cubic La2AgPb (space group No. 225)
functional: HSE06
elastic constant C44: 25.78 GPa
Poisson's ratio (Hill average): 0.340
longitudinal speed of sound in a polycrystal: 3.109 km/s
transverse speed of sound in a polycrystal: 1.530 km/s
elastic Debye temperature: 164.1 K

tetragonal BaAu2F12 (space group No. 115)
functional: PET-MAD-S 1.6+D3(BJ) (machine-learned potential)
elastic constant C44: 4.47 GPa
Poisson's ratio (Hill average): 0.376

tetragonal HgS (space group No. 119)
functional: PET-OMat-S (machine-learned potential)
elastic constant C44: 26.50 GPa
Poisson's ratio (Hill average): 0.335
longitudinal speed of sound in a polycrystal: 3.130 km/s
transverse speed of sound in a polycrystal: 1.559 km/s
elastic Debye temperature: 173.6 K
lab value: HgS (cinnabar, P3121): longitudinal speed of sound = 2.4 km/s, transverse speed of sound = 1.27 km/s; HgS (phase not stated): Debye temperature = 152 K (calorimetric, extrapolated to 0 K)

BeMg6Te7 (space group R3)
functional: PET-OMAD-S (machine-learned potential)
elastic constant C44: 11.88 GPa
Poisson's ratio (Hill average): 0.338
longitudinal speed of sound in a polycrystal: 3.749 km/s
transverse speed of sound in a polycrystal: 1.854 km/s
elastic Debye temperature: 196.3 K

trigonal Cs2PdTeO6 (space group No. 164)
functional: PET-OMAD-S (machine-learned potential)
elastic constant C44: 1.28 GPa
Poisson's ratio (Hill average): 0.339

Ba2HfGeO6 (space group P4/mmm)
functional: SevenNet-0 (machine-learned potential)
elastic constant C44: 106.1 GPa
Poisson's ratio (Hill average): 0.245
longitudinal speed of sound in a polycrystal: 6.124 km/s
transverse speed of sound in a polycrystal: 3.559 km/s
elastic Debye temperature: 491.9 K

tetragonal ZrNi2Si3 (space group No. 139)
functional: MACE-MPA-0 (machine-learned potential)
elastic constant C44: 93.43 GPa
Poisson's ratio (Hill average): 0.258
longitudinal speed of sound in a polycrystal: 6.678 km/s
transverse speed of sound in a polycrystal: 3.812 km/s
elastic Debye temperature: 518.2 K

hexagonal Ti4C2AsSe (space group No. 187)
functional: PET-MAD-S 1.6 (machine-learned potential)
elastic constant C44: 147.1 GPa
Poisson's ratio (Hill average): 0.177
longitudinal speed of sound in a polycrystal: 7.348 km/s
transverse speed of sound in a polycrystal: 4.603 km/s
elastic Debye temperature: 635.9 K

SrPbCr2O8 (space group I-4m2)
functional: PET-OMAD-S (machine-learned potential)
elastic constant C44: 19.34 GPa
Poisson's ratio (Hill average): 0.362
longitudinal speed of sound in a polycrystal: 4.256 km/s
transverse speed of sound in a polycrystal: 1.981 km/s
elastic Debye temperature: 267.2 K

tetragonal PdLi8 (space group No. 139)
functional: MACE-MPA-0 (machine-learned potential)
elastic constant C44: 16.23 GPa
Poisson's ratio (Hill average): 0.325
longitudinal speed of sound in a polycrystal: 4.536 km/s
transverse speed of sound in a polycrystal: 2.311 km/s
elastic Debye temperature: 297.8 K

Ba3Mn2O3S4 (space group P63)
functional: CHGNet 0.3.0 (machine-learned potential)
elastic constant C44: 13.06 GPa
Poisson's ratio (Hill average): 0.369
longitudinal speed of sound in a polycrystal: 3.557 km/s
transverse speed of sound in a polycrystal: 1.621 km/s
elastic Debye temperature: 192.4 K

tetragonal BaLaTi2S5 (space group No. 123)
functional: SevenNet-l3i5 (machine-learned potential)
elastic constant C44: 18.76 GPa
Poisson's ratio (Hill average): 0.308
longitudinal speed of sound in a polycrystal: 4.860 km/s
transverse speed of sound in a polycrystal: 2.561 km/s
elastic Debye temperature: 301.1 K